Within DFT-PBEsol, the (010) surface of V2TiMoO8 [Immm] (9.8 Å film) is found to have an E_vac − E_F of 4.88 eV.
The (0001) surface of Nb3C2 [R-3c] (12.5 Å film) was studied in DFT-PBEsol, where its E_vac − E_F equals 4.72 eV.